Simulation summary

At the PBE level, a neutral Hf vacancy (10-fold site) in Hf2CoAuSn2 (R3m) (24-atom cell, from the pure elements) (remark: doubtful: it includes the strain energy of another functional's geometry) shows a defect formation enthalpy ΔHf of 3.86 eV.

According to r2SCAN, a neutral As vacancy (next to 2 Ga and 2 In) in In2Ga3Al2As7 (P1) (28-atom cell, from the pure elements) (remark: doubtful: it includes the strain energy of another functional's geometry) has a defect formation enthalpy ΔHf of 3.03 eV.

According to PBEsol, neutral antisite Zn on the Pd sublattice (next to 3 La, 3 Pd and 6 Zn) in LaYPd5Zn5 (P3m1) (36-atom cell, from the pure elements) has a defect formation enthalpy ΔHf of 0.80 eV.

At the PBEsol level, neutral antisite Sb on the Sn sublattice in rock-salt SnSb (32-atom cell, Sb-rich) shows a defect formation enthalpy ΔHf of 0.02 eV.